Computed values

Crystal & Case & Functional & Remark & Thickness below which it is more stable than the wurtzite (P63mc) phase (at that phase's density) [nm] \\
\hline
a free film of body-centred tetragonal (P42/mnm) GaN & bare, from bulk and surface energies alone & one-shot HSE06 on r2SCAN+rVV10 orbitals and geometries & the same calculation in r2SCAN+rVV10 missed its lab check; rough under about 2 nm & 1.6 \\
a free film of body-centred tetragonal (P42/mnm) ZnO & with water at a chemical potential of -1.5 eV from a free molecule's energy at 0 K, from bulk and surface energies alone & LDA on r2SCAN+rVV10 geometries & the same calculation in r2SCAN+rVV10 missed its lab check; rough under about 2 nm & 0.67 \\